DFT results

compound, space group, theory, result
Ti3MoC3N, R3m, PBEsol, elastic stiffness coefficient c33 537.4 GPa; elastic stiffness coefficient c44 222.6 GPa; isotropic Poisson ratio (VRH) 0.219; longitudinal sound speed in the polycrystalline material 9.672 km/s; transverse sound velocity vt of the polycrystalline aggregate 5.802 km/s; Debye temperature derived from elastic moduli 893.4 K
HfSn4S4Se6, P3m1, rev-vdW-DF2, median optical transition energy E_med 3.778 eV; orientationally averaged effective hole mass (harmonic average) 0.622 m0
Mg2SnSe4, Cmc21, r²SCAN0, computed minimum direct band gap 2.139 eV
BaCuNiF6, C2, PBEsol, E_form -2.35 eV/atom